SevenNet-l3i5 (machine-learned potential) run on tetragonal Mg2Sc3Cu (P4/mmm, tetragonal) (remark: without LO-TO splitting) finished: highest zone-center phonon = 238 cm-1
MACE-MPA-0 (machine-learned potential) run on tetragonal Zr2Ti2CrN5 (I4/mmm, tetragonal) (remark: without LO-TO splitting) finished: highest zone-center phonon = 568 cm-1
SevenNet-0 (machine-learned potential) run on Sc2Rh4Pt2B (I4/mmm) (remark: without LO-TO splitting) finished: highest zone-center phonon = 412 cm-1
MACE-MPA-0 (machine-learned potential) run on monoclinic Zr2In (C2/m, monoclinic) (remark: without LO-TO splitting) finished: highest zone-center phonon = 166 cm-1
DFT (PBEsol) run on orthorhombic Pt3Ag7 (Pmm2, orthorhombic) (remark: without LO-TO splitting) finished: highest zone-center phonon = 187 cm-1
rVV10 run on In2Ga6Se7S (Cm) (remark: without LO-TO splitting) finished: highest zone-center phonon = 292 cm-1
EAM (force field) run on tetragonal Pd2Ag2Al (I4/mmm, tetragonal) (remark: doubtful: it relaxed to a cell whose proportions differ from the given one's by over 8%; without LO-TO splitting) finished: highest zone-center phonon = 284 cm-1
EAM (force field) run on tetragonal Ag3Cu (P4/nmm, tetragonal) (remark: without LO-TO splitting) finished: highest zone-center phonon = 222 cm-1
PET-OMat-S (machine-learned potential) run on Ag2SiSe3 (P21/c) (remark: without LO-TO splitting) finished: highest zone-center phonon = 438 cm-1
PET-OMat-S (machine-learned potential) run on trigonal TaNi2P2 (P-3m1, trigonal) (remark: without LO-TO splitting) finished: highest zone-center phonon = 396 cm-1
DFT (PBEsol) run on hexagonal CaZnIn (P-62m, hexagonal) (remark: without LO-TO splitting) finished: highest zone-center phonon = 204 cm-1
MACE-MPA-0+D3(BJ) (machine-learned potential) run on In2HfO5 (Cmcm) (remark: without LO-TO splitting) finished: highest zone-center phonon = 720 cm-1
PET-OMat-S (machine-learned potential) run on orthorhombic ordered Hf0.2Ti0.8N (Immm, orthorhombic) (remark: without LO-TO splitting) finished: highest zone-center phonon = 584 cm-1
PET-OMat-S (machine-learned potential) run on rhombohedral Pd3Ni4 (R3m, rhombohedral) (remark: without LO-TO splitting) finished: highest zone-center phonon = 276 cm-1
PET-MAD-S 1.6 (machine-learned potential) run on orthorhombic Mg2Ir2Al (Immm, orthorhombic) (remark: without LO-TO splitting) finished: highest zone-center phonon = 405 cm-1
SevenNet-0 (machine-learned potential) run on orthorhombic CaMg5Ga2 (Immm, orthorhombic) (remark: doubtful: it relaxed to a cell whose proportions differ from the given one's by over 8%; without LO-TO splitting) finished: highest zone-center phonon = 227 cm-1
MACE-MPA-0 (machine-learned potential) run on orthorhombic Sr2Pd3 (Cmce, orthorhombic) (remark: without LO-TO splitting) finished: highest zone-center phonon = 202 cm-1
DFT (PBEsol) run on MgYAu4Zn2 (R-3m) (remark: without LO-TO splitting) finished: highest zone-center phonon = 295 cm-1
r2SCAN meta-GGA run on Sr2CoPtO6 (I4/m) (remark: doubtful: it relaxed to a cell whose proportions differ from the given one's by over 8%; without LO-TO splitting) finished: highest zone-center phonon = 637 cm-1
PET-OMat-S (machine-learned potential) run on hexagonal Pd6Ge2S (P-62m, hexagonal) (remark: without LO-TO splitting) finished: highest zone-center phonon = 238 cm-1
DFT (PBEsol) run on Y5PtTe4 (I4/mmm) (remark: without LO-TO splitting) finished: highest zone-center phonon = 182 cm-1
PET-MAD-S 1.6 (machine-learned potential) run on Ru3GeSi2 (P4/mmm) (remark: without LO-TO splitting) finished: highest zone-center phonon = 419 cm-1
MACE-MPA-0 (machine-learned potential) run on FePt4Ni7 (P-1) (remark: without LO-TO splitting) finished: highest zone-center phonon = 246 cm-1
SevenNet-l3i5 (machine-learned potential) run on orthorhombic Hf2ZrN (Cmmm, orthorhombic) (remark: without LO-TO splitting) finished: highest zone-center phonon = 539 cm-1
MEAM (force field) run on PdNi3 (P4/mmm) (remark: without LO-TO splitting) finished: highest zone-center phonon = 290 cm-1
SevenNet-0 (machine-learned potential) run on Sr2PtZn (P21/m) (remark: without LO-TO splitting) finished: highest zone-center phonon = 137 cm-1
DFT (PBEsol) run on cubic Mn8N (Fm-3m, cubic) (remark: doubtful; without LO-TO splitting) finished: highest zone-center phonon = 649 cm-1
PET-MAD-S 1.6+D3(BJ) (machine-learned potential) run on monoclinic Sb6S4Te5 (Cm, monoclinic) (remark: without LO-TO splitting) finished: highest zone-center phonon = 290 cm-1
MACE-MPA-0 (machine-learned potential) run on rhombohedral La2PtAl (R3m, rhombohedral) (remark: without LO-TO splitting) finished: highest zone-center phonon = 234 cm-1
DFT (PBEsol) run on TiNi8 (I4/mmm) (remark: without LO-TO splitting) finished: highest zone-center phonon = 287 cm-1
rVV10 run on monoclinic Bi2Sb2STe5 (P2/m, monoclinic) (remark: without LO-TO splitting) finished: highest zone-center phonon = 153 cm-1
MACE-MPA-0 (machine-learned potential) run on monoclinic LuYO4 (Cm, monoclinic) (remark: without LO-TO splitting) finished: highest zone-center phonon = 888 cm-1